crystal	space group	system	method	result
TiN	Fm3̄m	Crᵢ migration	r²SCAN	Bader charge of Cr in the lowest-energy configuration 0.74 e; magnetic moment of the chromium atom in the minimum-energy configuration 0 μB; relaxation volume in the lowest-energy state 17.9 Å³; closest Cr-N contact in the lowest-energy structure 1.85 angstrom; closest Cr-Ti contact in the lowest-energy structure 1.93 angstrom
MoSi₂	I4/mmm	Crᵢ defect	r²SCAN	net Bader charge of chromium -0.59 e; magnetic moment on the Cr atom 0 μB; relaxation volume 20.9 Å³; minimum Cr-Si distance 2.14 angstrom; minimum Cr-Mo distance 2.31 angstrom